Relaxed structures from a DFT study of these cases:
- an N vacancy with added H near the interface of SiO2 on the polar faces of GaN
- an N vacancy near the interface of SiO2 on the polar faces of GaN

They can include metastable forms and reference structures, such as a clean host or a free molecule. Learned potentials proposed many of the starting structures, and made any amorphous part.

A periodic cell (Ga79H7N74O73Si33, charge -1, net moment 1 μB), relaxed in r2SCAN:
266
Lattice="11.4786 0 0 -0.4415 11.4701 0 0.483 -0.349 25.1699" pbc="T T T"
N 2.296 8.875 0.423
N 8.456 7.232 0.489
N 4.59 11.139 0.587
N 9.374 4.208 0.679
N 6.245 4.907 0.728
N 3.218 5.757 0.699
N 0.114 6.505 0.699
N 5.406 8.037 0.671
N 1.885 0.492 0.84
N 1.009 3.495 0.833
N 10.707 9.594 0.807
N 7.716 10.379 0.814
N 10.311 1.22 0.886
N 7.192 1.952 0.878
N 4.106 2.752 0.955
Ga 10.252 7.765 1.236
Ga 4.069 9.375 1.21
Ga 3.718 0.912 1.344
Ga 11.117 4.762 1.343
Ga 8.01 5.461 1.253
Ga 1.878 7.087 1.251
Ga 7.194 8.576 1.31
Ga 1.026 10.12 1.312
Ga 6.754 0.14 1.372
Ga 8.97 2.459 1.426
Ga 2.759 4.024 1.435
Ga 4.992 6.228 1.361
Ga 0.558 1.734 1.494
Ga 5.877 3.212 1.516
Ga 9.447 10.92 1.471
N 8.054 5.524 3.237
N 1.902 7.075 3.224
N 10.251 7.808 3.219
N 4.088 9.348 3.205
N 6.746 0.152 3.326
N 3.681 0.921 3.319
N 11.142 4.746 3.293
N 4.981 6.282 3.296
N 7.183 8.568 3.258
N 1.026 10.102 3.263
N 0.578 1.709 3.408
N 8.944 2.467 3.372
N 5.866 3.219 3.425
N 2.762 4.007 3.364
N 9.409 10.882 3.388
Ga 0.125 6.545 3.872
Ga 8.504 7.292 3.913
Ga 5.406 8.075 3.911
Ga 2.346 8.84 3.925
Ga 10.74 9.584 3.917
Ga 1.913 0.412 3.956
Ga 10.28 1.202 4.017
Ga 7.186 1.928 4.011
Ga 4.084 2.709 4.003
Ga 0.992 3.505 3.998
Ga 9.374 4.269 3.951
Ga 6.309 5.025 3.972
Ga 3.212 5.802 3.95
Ga 7.63 10.349 3.955
Ga 4.543 11.108 3.959
N 0.144 6.537 5.824
N 1.902 0.421 5.9
N 7.171 1.941 5.945
N 4.083 2.723 5.947
N 0.989 3.494 5.925
N 9.373 4.275 5.895
N 6.297 5.028 5.912
N 3.225 5.794 5.893
N 8.511 7.312 5.868
N 5.417 8.07 5.876
N 2.351 8.846 5.881
N 10.753 9.617 5.854
N 7.63 10.358 5.9
N 4.55 11.114 5.92
N 10.277 1.198 5.955
Ga 10.313 7.83 6.447
Ga 8.936 2.489 6.547
Ga 11.143 4.775 6.54
Ga 1.894 7.06 6.522
Ga 7.177 8.584 6.533
Ga 9.404 10.854 6.539
Ga 6.759 0.153 6.589
Ga 3.657 0.921 6.559
Ga 0.587 1.698 6.561
Ga 5.862 3.246 6.574
Ga 2.749 4.021 6.555
Ga 8.05 5.535 6.559
Ga 4.981 6.295 6.585
Ga 4.112 9.333 6.577
Ga 1.026 10.118 6.551
N 10.351 7.863 8.349
N 6.776 0.15 8.547
N 3.657 0.928 8.505
N 0.592 1.687 8.507
N 8.913 2.504 8.468
N 5.858 3.258 8.518
N 2.717 4.03 8.484
N 11.128 4.768 8.48
N 8.026 5.554 8.512
N 4.981 6.284 8.546
N 1.902 7.061 8.455
N 7.183 8.583 8.485
N 4.134 9.329 8.545
N 1.046 10.135 8.507
N 9.41 10.85 8.481
Ga 10.247 1.213 9.028
Ga 8.589 7.346 8.969
Ga 4.055 2.758 9.071
Ga 0.123 6.57 9.078
Ga 2.332 8.82 9.139
Ga 10.766 9.601 9.142
Ga 4.55 11.146 9.144
Ga 1.912 0.431 9.218
Ga 7.173 1.965 9.166
Ga 0.962 3.488 9.167
Ga 9.351 4.281 9.161
Ga 3.196 5.792 9.189
Ga 5.471 8.035 9.23
Ga 7.674 10.323 9.22
Ga 6.281 5.019 9.28
H 8.95 7.575 10.477
N 10.176 1.257 10.906
N 3.976 2.78 10.948
N 0.077 6.591 10.977
N 7.124 1.939 11.115
N 0.873 3.443 11.134
N 9.262 4.34 11.076
N 3.141 5.783 11.108
N 2.346 8.818 11.081
N 10.821 9.639 11.112
N 4.535 11.152 11.129
N 5.45 8.03 11.24
N 7.739 10.246 11.182
N 1.93 0.449 11.271
N 6.179 4.959 11.294
Ga 4.112 9.335 11.483
Ga 11.058 4.828 11.649
Ga 6.82 0.107 11.731
Ga 3.747 1.068 11.744
Ga 0.413 1.607 11.665
Ga 8.887 2.527 11.725
Ga 5.71 3.116 11.737
Ga 10.246 7.839 11.749
Ga 9.51 10.949 11.654
Ga 2.661 4.002 11.78
Ga 1.808 7.03 11.817
Ga 1.089 10.084 11.885
Ga 7.917 5.634 11.995
Ga 4.843 6.258 11.954
Ga 7.296 8.347 12.124
O 10.958 0.3 13.169
O 4.85 2.05 13.212
H 2.655 3.914 13.301
H 1.668 7.003 13.33
O 11.075 5.21 13.415
O 6.658 -0.035 13.5
O 9.023 2.04 13.477
O 8.387 4.982 13.613
O 1.472 9.773 13.634
O 4.749 6.296 13.793
O 7.179 8.965 13.832
Si 9.858 0.911 14.264
Si 9.786 5.266 14.355
Si 7.022 10.435 14.466
Si 4.921 2.441 14.809
O 8.499 11.119 14.754
O 6.083 3.59 14.893
O 3.189 8.079 14.903
Si 2.387 9.485 14.912
O 3.541 10.641 14.932
Si 3.9 6.641 15.125
O 9.698 6.696 15.176
O 3.464 2.962 15.272
O 2.732 5.508 15.364
O 10.65 1.569 15.514
O 9.95 4.151 15.498
O 5.315 1.236 15.798
O 6.086 10.361 15.805
O 0.942 3.462 15.857
Si 2.455 4.024 15.954
O 7.422 5.752 16.023
Si 4.668 11.113 16.003
Si 10.886 3.044 16.156
Si 6.823 4.231 16.192
O 1.541 9.543 16.279
Si 8.617 6.837 16.362
O 4.78 6.734 16.532
O 8.276 8.423 16.604
O 7.866 3.162 16.816
O 10.522 9.853 16.864
O 5.649 4.401 17.308
O 2.743 4.065 17.524
Si 0.52 9.579 17.498
Si 9.042 9.571 17.468
O 4.096 10.794 17.484
O 10.355 3.008 17.709
O 8.128 10.895 17.701
Si 5.304 5.895 17.842
O 9.178 6.373 17.821
Si 8.779 3.062 18.161
O 0.557 8.167 18.318
O 0.947 10.79 18.512
O 6.65 6.398 18.652
Si 2.796 4.84 18.915
O 4.118 5.786 18.943
Si 4.805 -0.225 19.012
Si 7.96 0.183 19.018
O 8.428 1.721 18.976
Si 8.18 5.919 19.022
O 9.384 9.099 18.992
O 6.372 0.096 19.12
O 8.374 4.308 19.133
O 1.491 5.773 19.131
O 4 1.157 19.298
Si 1.011 7.249 19.577
Si 1.168 -0.172 20.042
O 2.875 3.64 19.979
O 3.937 10.024 20.008
O 1.654 1.35 20.313
Si 3.118 2.083 20.3
O 2.279 7.961 20.281
Si 9.434 10.03 20.326
O 8.63 6.596 20.417
O 8.092 10.919 20.355
O 10.643 11.104 20.389
O 11.26 7.036 20.632
Si 2.813 9.331 20.951
O 1.573 10.366 21.053
Si 9.803 7.31 21.271
O 9.577 8.904 21.461
O 3.952 2.198 21.678
O 5.35 0.044 22.316
O 3.232 8.942 22.479
Si 4.837 1.48 22.799
O 9.662 6.728 22.806
O 5.74 8.969 23.386
O 4.917 4.472 23.492
O 11.069 4.593 23.524
O 2.327 5.065 23.538
O 1.103 7.668 23.504
O 6.053 2.243 23.563
O 9.78 2.24 23.592
O 8.36 4.415 23.609
O 6.98 6.579 23.639
O 1.128 1.213 23.715
O 7.789 -0.233 23.774
O 4.285 6.917 23.781
Si 2.271 8.72 23.784
O 8.343 8.654 23.787
Ga 5.603 10.708 23.765
O 9.916 10.675 23.799
O 3.708 1.034 23.947
Ga 0.758 5.912 23.911
Si 8.536 7.068 23.917
O 1.626 10.221 23.869
Si 9.79 3.779 24.026
Ga 6.603 4.013 23.954
Ga 10.862 0.914 24.087
Si 3.778 5.394 24.074
Si 5.739 7.571 24.072
Si 8.45 10.187 24.214
Si 2.311 0.298 24.253
H 7.644 1.572 25.022
H 1.507 3.089 24.979
H 11.14 9.366 24.96
H 4.665 2.429 25.11

A periodic cell (Ga79H7N74O73Si33), relaxed in r2SCAN:
266
Lattice="11.4786 0 0 -0.4415 11.4701 0 0.483 -0.349 25.1699" pbc="T T T"
N 2.288 8.879 0.427
N 8.448 7.236 0.507
N 4.584 11.144 0.591
N 9.368 4.215 0.693
N 6.237 4.915 0.736
N 3.209 5.766 0.712
N 0.103 6.512 0.71
N 5.401 8.043 0.68
N 1.879 0.495 0.837
N 0.998 3.505 0.84
N 10.7 9.598 0.817
N 7.713 10.382 0.828
N 10.303 1.219 0.898
N 7.185 1.958 0.884
N 4.098 2.758 0.954
Ga 10.243 7.77 1.25
Ga 4.061 9.379 1.209
Ga 3.711 0.918 1.338
Ga 8.002 5.465 1.264
Ga 1.865 7.093 1.26
Ga 7.187 8.58 1.321
Ga 1.018 10.124 1.314
Ga 6.75 0.145 1.372
Ga 8.965 2.465 1.428
Ga 2.75 4.03 1.434
Ga 11.108 4.773 1.359
Ga 4.985 6.234 1.367
Ga 0.553 1.74 1.488
Ga 5.869 3.22 1.516
Ga 9.443 10.92 1.487
N 1.883 7.083 3.24
N 10.239 7.814 3.237
N 4.081 9.353 3.209
N 6.743 0.157 3.331
N 3.672 0.93 3.317
N 11.134 4.764 3.315
N 8.047 5.534 3.252
N 4.973 6.292 3.308
N 7.179 8.572 3.272
N 1.011 10.107 3.275
N 0.573 1.721 3.406
N 8.94 2.479 3.378
N 5.859 3.229 3.428
N 2.755 4.017 3.365
N 9.407 10.882 3.41
Ga 1.904 0.42 3.947
Ga 3.2 5.812 3.947
Ga 0.106 6.563 3.905
Ga 8.497 7.299 3.933
Ga 5.403 8.085 3.916
Ga 2.339 8.848 3.922
Ga 10.73 9.574 3.944
Ga 4.535 11.117 3.947
Ga 10.278 1.212 4.008
Ga 7.181 1.937 4
Ga 4.074 2.719 3.993
Ga 0.986 3.517 3.994
Ga 9.365 4.281 3.962
Ga 6.305 5.035 3.976
Ga 7.622 10.351 3.962
N 1.892 0.43 5.896
N 7.168 1.953 5.936
N 4.074 2.737 5.942
N 0.985 3.511 5.925
N 9.365 4.291 5.912
N 6.297 5.042 5.925
N 3.211 5.809 5.894
N 0.111 6.569 5.875
N 8.498 7.316 5.896
N 5.421 8.086 5.89
N 2.346 8.857 5.881
N 10.737 9.591 5.9
N 7.622 10.357 5.916
N 4.54 11.128 5.912
N 10.278 1.212 5.95
Ga 3.649 0.936 6.54
Ga 0.587 1.716 6.549
Ga 8.932 2.498 6.529
Ga 2.744 4.036 6.547
Ga 11.141 4.787 6.545
Ga 1.88 7.075 6.525
Ga 1.02 10.125 6.538
Ga 9.402 10.87 6.518
Ga 6.75 0.167 6.561
Ga 5.855 3.255 6.551
Ga 8.046 5.553 6.591
Ga 4.971 6.309 6.566
Ga 10.256 7.822 6.558
Ga 7.184 8.579 6.567
Ga 4.106 9.347 6.559
N 6.768 0.175 8.521
N 3.653 0.948 8.491
N 0.604 1.712 8.503
N 8.916 2.503 8.456
N 5.851 3.264 8.5
N 2.722 4.05 8.485
N 11.136 4.779 8.483
N 4.976 6.305 8.53
N 1.89 7.085 8.457
N 10.231 7.844 8.525
N 7.192 8.585 8.542
N 4.126 9.353 8.532
N 1.036 10.146 8.497
N 9.418 10.878 8.458
N 8.027 5.55 8.559
Ga 10.265 1.23 9
Ga 7.171 1.985 9.134
Ga 4.054 2.774 9.056
Ga 9.38 4.264 9.129
Ga 0.118 6.58 9.142
Ga 2.329 8.841 9.118
Ga 10.753 9.62 9.109
Ga 7.678 10.372 9.148
Ga 4.547 11.168 9.111
Ga 1.916 0.445 9.191
Ga 0.973 3.513 9.167
Ga 6.258 5.022 9.235
Ga 3.195 5.814 9.173
Ga 5.447 8.057 9.195
Ga 8.493 7.311 9.27
N 10.231 1.27 10.885
N 4.014 2.812 10.941
N 0.174 6.571 10.993
N 7.143 1.978 11.093
N 9.358 4.276 11.062
N 3.231 5.802 11.103
N 2.378 8.846 11.069
N 10.865 9.743 11.063
N 7.763 10.358 11.105
N 4.546 11.186 11.092
N 0.919 3.461 11.159
N 5.471 8.073 11.217
N 1.962 0.471 11.258
N 6.232 4.999 11.254
H 10.621 8.797 11.372
Ga 4.132 9.381 11.472
Ga 0.463 1.637 11.635
Ga 11.127 4.886 11.622
Ga 9.529 10.997 11.645
Ga 6.809 0.171 11.696
Ga 3.772 1.099 11.726
Ga 8.926 2.484 11.694
Ga 5.741 3.156 11.721
Ga 8.044 5.583 11.695
Ga 1.865 7.035 11.707
Ga 2.71 4.031 11.775
Ga 7.288 8.572 11.835
Ga 1.14 10.123 11.875
Ga 4.909 6.29 11.956
O 10.959 0.271 13.162
O 4.876 2.032 13.198
H 2.718 3.956 13.3
H 1.664 7.059 13.268
O 8.973 1.951 13.441
O 11.001 5.439 13.416
Ga 11.119 7.59 13.431
O 6.198 11.281 13.429
O 8.32 5.338 13.467
O 7.359 8.883 13.638
O 1.53 9.799 13.62
O 4.778 6.331 13.786
Si 9.843 0.854 14.247
Si 9.667 5.279 14.325
Si 7.066 10.309 14.369
O 8.496 11.05 14.717
Si 4.927 2.389 14.806
O 6.067 3.567 14.897
O 3.144 8.038 14.915
Si 2.404 9.478 14.925
O 3.573 10.603 14.947
Si 3.912 6.623 15.117
O 9.824 3.968 15.214
O 3.458 2.883 15.291
O 2.767 5.457 15.317
O 9.736 6.589 15.323
O 10.627 1.514 15.504
O 5.396 1.167 15.748
O 0.882 3.5 15.708
O 6.114 10.203 15.696
Si 2.429 3.983 15.905
Si 10.84 3.031 16.042
O 7.434 5.688 16.03
Si 4.75 11.041 15.975
Si 6.781 4.188 16.218
O 1.506 9.537 16.257
Si 8.584 6.79 16.447
O 4.788 6.716 16.523
O 8.256 8.379 16.609
O 7.827 3.125 16.832
O 10.488 9.82 16.853
O 5.598 4.371 17.312
O 2.617 4.04 17.487
Si 9.012 9.543 17.476
Si 0.492 9.561 17.49
O 4.221 10.741 17.474
O 10.332 3.127 17.595
O 8.069 10.847 17.693
Si 5.261 5.868 17.85
O 9.137 6.344 17.899
Si 8.785 3.057 18.146
O 0.535 8.142 18.297
O 0.919 10.773 18.494
O 6.607 6.344 18.677
O 8.54 1.682 18.935
Si 2.726 4.806 18.886
O 4.044 5.761 18.902
Si 4.833 -0.241 19.01
Si 7.968 0.178 19.02
O 9.364 9.076 18.994
O 1.435 5.747 19.133
Si 8.132 5.872 19.088
O 6.38 0.174 19.158
O 8.345 4.261 19.155
O 3.962 1.109 19.253
Si 0.983 7.236 19.572
O 2.856 3.601 19.933
Si 1.161 -0.195 20.033
O 3.959 9.996 19.992
O 1.635 1.33 20.3
Si 3.106 2.049 20.272
O 2.264 7.948 20.251
Si 9.422 10.006 20.334
O 8.089 10.907 20.353
O 10.641 11.064 20.392
O 8.588 6.554 20.474
O 11.227 7.036 20.625
Si 2.822 9.308 20.932
O 1.591 10.353 21.027
Si 9.78 7.29 21.295
O 9.538 8.882 21.468
O 3.961 2.176 21.634
O 5.334 0.035 22.323
O 3.225 8.913 22.46
Si 4.831 1.481 22.787
O 9.664 6.726 22.834
O 5.731 8.971 23.392
O 6.05 2.247 23.542
O 4.903 4.469 23.508
O 11.066 4.589 23.534
O 1.091 7.673 23.509
O 9.766 2.241 23.612
O 8.354 4.421 23.621
O 2.317 5.072 23.551
O 6.974 6.579 23.65
O 1.114 1.211 23.718
O 7.784 -0.234 23.786
O 4.281 6.919 23.791
Si 2.269 8.718 23.776
O 8.333 8.651 23.804
Ga 5.598 10.71 23.77
O 9.911 10.671 23.805
O 3.693 1.063 23.936
Ga 0.747 5.917 23.921
Si 8.528 7.066 23.937
O 1.646 10.227 23.855
Si 9.784 3.781 24.038
Ga 6.595 4.015 23.955
Ga 10.85 0.912 24.095
Si 3.768 5.398 24.086
Si 5.734 7.574 24.08
Si 2.308 0.305 24.247
Si 8.445 10.186 24.226
H 7.641 1.578 25.027
H 1.491 3.109 24.986
H 11.127 9.367 24.97
H 4.652 2.438 25.109

A periodic cell (Ga79H7N74O73Si33, charge +1, net moment 1 μB), relaxed in r2SCAN:
266
Lattice="11.4786 0 0 -0.4415 11.4701 0 0.483 -0.349 25.1699" pbc="T T T"
N 2.297 8.872 0.433
N 8.457 7.227 0.511
N 4.593 11.137 0.593
N 9.378 4.208 0.7
N 6.246 4.908 0.743
N 3.218 5.76 0.716
N 0.113 6.505 0.715
N 5.409 8.037 0.683
N 1.888 0.487 0.845
N 1.009 3.498 0.844
N 10.709 9.588 0.824
N 7.721 10.376 0.838
N 10.313 1.213 0.903
N 7.194 1.951 0.889
N 4.107 2.752 0.96
Ga 10.251 7.761 1.246
Ga 4.07 9.373 1.205
Ga 3.721 0.91 1.331
Ga 8.011 5.457 1.26
Ga 1.875 7.087 1.256
Ga 7.196 8.572 1.316
Ga 1.028 10.116 1.311
Ga 6.757 0.137 1.367
Ga 8.974 2.456 1.424
Ga 2.76 4.025 1.433
Ga 11.119 4.765 1.355
Ga 4.993 6.229 1.364
Ga 0.563 1.733 1.487
Ga 5.878 3.212 1.514
Ga 9.454 10.914 1.484
N 1.895 7.073 3.245
N 10.251 7.804 3.244
N 4.09 9.345 3.215
N 6.751 0.148 3.334
N 3.683 0.92 3.32
N 11.146 4.753 3.318
N 8.058 5.525 3.259
N 4.982 6.284 3.312
N 7.188 8.562 3.276
N 1.023 10.097 3.279
N 0.585 1.711 3.412
N 8.949 2.468 3.382
N 5.868 3.219 3.432
N 2.766 4.009 3.371
N 9.418 10.873 3.413
Ga 1.917 0.41 3.941
Ga 3.211 5.803 3.945
Ga 0.12 6.551 3.895
Ga 8.508 7.29 3.925
Ga 5.411 8.077 3.909
Ga 2.35 8.838 3.92
Ga 10.743 9.569 3.935
Ga 4.544 11.107 3.945
Ga 10.29 1.202 4.001
Ga 7.189 1.927 3.994
Ga 4.084 2.708 3.987
Ga 0.998 3.506 3.991
Ga 9.377 4.268 3.951
Ga 6.311 5.025 3.966
Ga 7.633 10.345 3.951
N 1.906 0.417 5.898
N 7.176 1.94 5.937
N 4.084 2.724 5.944
N 0.998 3.498 5.931
N 9.38 4.275 5.913
N 6.302 5.031 5.923
N 3.223 5.799 5.902
N 0.127 6.553 5.88
N 8.511 7.307 5.907
N 5.429 8.075 5.894
N 2.357 8.843 5.891
N 10.752 9.588 5.902
N 7.633 10.351 5.915
N 4.55 11.114 5.92
N 10.29 1.199 5.951
Ga 3.661 0.924 6.537
Ga 0.601 1.699 6.538
Ga 8.941 2.48 6.516
Ga 5.863 3.241 6.542
Ga 2.759 4.024 6.542
Ga 11.154 4.77 6.537
Ga 1.895 7.063 6.525
Ga 10.283 7.819 6.522
Ga 7.187 8.579 6.54
Ga 1.038 10.116 6.535
Ga 9.411 10.862 6.51
Ga 6.757 0.156 6.557
Ga 8.054 5.53 6.556
Ga 4.98 6.299 6.562
Ga 4.115 9.336 6.562
N 8.922 2.485 8.449
N 6.777 0.159 8.528
N 3.666 0.934 8.496
N 0.618 1.689 8.501
N 5.862 3.254 8.498
N 2.737 4.04 8.487
N 11.149 4.759 8.496
N 8.034 5.526 8.547
N 4.986 6.299 8.539
N 1.894 7.067 8.473
N 10.269 7.846 8.516
N 7.202 8.584 8.541
N 1.057 10.133 8.504
N 9.424 10.869 8.46
N 4.137 9.334 8.55
Ga 10.277 1.223 8.993
Ga 7.176 1.971 9.126
Ga 4.068 2.758 9.052
Ga 1 3.479 9.143
Ga 9.381 4.237 9.109
Ga 0.131 6.561 9.103
Ga 8.518 7.298 9.086
Ga 2.339 8.823 9.136
Ga 10.772 9.637 9.103
Ga 4.555 11.154 9.115
Ga 1.935 0.43 9.198
Ga 6.257 5.008 9.226
Ga 3.206 5.802 9.182
Ga 5.462 8.046 9.202
Ga 7.69 10.37 9.154
N 10.243 1.291 10.879
N 4.022 2.799 10.938
N 9.354 4.231 11.048
N 0.149 6.507 10.991
N 7.141 1.97 11.09
N 3.212 5.803 11.11
N 2.38 8.815 11.093
N 10.898 9.841 11.055
N 7.777 10.363 11.124
N 4.55 11.17 11.102
N 0.961 3.407 11.156
N 6.214 4.985 11.249
N 5.506 8.063 11.238
N 1.986 0.459 11.276
H 10.537 8.96 11.435
Ga 4.135 9.364 11.481
Ga 11.15 4.722 11.584
Ga 6.799 0.177 11.708
Ga 3.783 1.092 11.743
Ga 0.475 1.59 11.67
Ga 8.917 2.451 11.696
Ga 5.735 3.135 11.735
Ga 9.527 11.046 11.656
Ga 2.744 4.02 11.785
Ga 8.003 5.433 11.763
Ga 1.871 7.025 11.821
Ga 1.173 10.118 11.91
Ga 4.898 6.282 11.977
Ga 7.232 8.677 11.95
Ga 10.271 7.182 12.236
O 10.957 0.321 13.174
O 4.886 2.042 13.202
H 2.72 3.95 13.307
O 10.786 5.582 13.253
H 1.669 6.972 13.33
O 6.641 -0.187 13.438
O 8.968 1.986 13.454
O 8.213 5.202 13.535
O 7.345 8.904 13.733
O 1.441 9.741 13.652
O 4.79 6.342 13.797
Si 9.838 0.898 14.274
Si 9.589 5.344 14.354
Si 7.053 10.352 14.434
O 8.491 11.094 14.738
Si 4.927 2.408 14.818
O 6.057 3.588 14.908
O 3.158 8.053 14.907
Si 2.368 9.466 14.936
O 3.532 10.612 14.93
Si 3.916 6.639 15.132
O 9.934 4.061 15.209
O 3.458 2.897 15.29
O 2.783 5.465 15.32
O 9.633 6.699 15.251
O 10.623 1.566 15.515
O 5.376 1.175 15.745
O 0.917 3.504 15.733
O 6.079 10.244 15.732
Si 2.455 4.001 15.934
O 7.401 5.737 16.032
Si 4.691 11.057 15.984
Si 10.872 3.074 16.069
Si 6.773 4.227 16.223
O 1.514 9.539 16.289
Si 8.54 6.859 16.438
O 4.784 6.735 16.537
O 8.213 8.443 16.631
O 7.859 3.184 16.8
O 10.486 9.834 16.857
O 5.602 4.394 17.329
O 2.651 4.064 17.51
Si 0.484 9.569 17.51
Si 9.012 9.585 17.491
O 4.157 10.77 17.477
O 10.339 3.165 17.607
O 8.091 10.904 17.692
Si 5.262 5.894 17.869
O 9.13 6.389 17.869
Si 8.784 3.1 18.143
O 0.522 8.15 18.311
O 0.904 10.783 18.515
O 6.611 6.385 18.675
O 8.509 1.731 18.928
Si 2.737 4.828 18.916
O 4.053 5.786 18.928
Si 4.819 -0.22 19.014
Si 7.963 0.217 19.018
O 9.36 9.116 19.008
O 6.373 0.178 19.124
O 8.347 4.307 19.141
O 1.44 5.763 19.15
Si 8.139 5.918 19.075
O 3.966 1.137 19.272
Si 0.984 7.253 19.585
O 2.861 3.623 19.96
O 3.959 10.017 19.998
Si 1.157 -0.176 20.053
O 1.633 1.349 20.311
Si 3.103 2.068 20.293
O 2.266 7.97 20.256
Si 9.413 10.042 20.351
O 8.085 10.954 20.354
O 10.639 11.09 20.425
O 8.598 6.591 20.46
O 11.233 7.063 20.643
Si 2.824 9.327 20.939
O 1.595 10.375 21.045
Si 9.781 7.319 21.298
O 9.523 8.909 21.48
O 3.953 2.185 21.66
O 5.352 0.043 22.316
O 3.232 8.926 22.466
Si 4.837 1.48 22.795
O 9.666 6.732 22.83
O 5.736 8.967 23.394
O 4.915 4.471 23.509
O 11.072 4.585 23.541
O 1.103 7.665 23.514
O 6.053 2.244 23.56
O 9.77 2.234 23.623
O 8.364 4.424 23.633
O 2.324 5.059 23.558
O 1.125 1.209 23.728
O 6.977 6.57 23.653
O 7.793 -0.238 23.798
O 4.281 6.918 23.796
O 8.332 8.643 23.82
Si 2.277 8.713 23.777
Ga 5.606 10.707 23.759
O 9.92 10.662 23.819
O 3.708 1.039 23.947
Ga 0.756 5.91 23.917
Si 8.532 7.056 23.937
O 1.639 10.216 23.871
Si 9.792 3.776 24.042
Ga 6.604 4.013 23.954
Ga 10.86 0.905 24.093
Si 3.776 5.394 24.085
Si 5.738 7.569 24.078
Si 8.452 10.178 24.232
Si 2.315 0.294 24.252
H 7.649 1.572 25.031
H 1.503 3.1 24.99
H 11.137 9.358 24.976
H 4.666 2.433 25.114
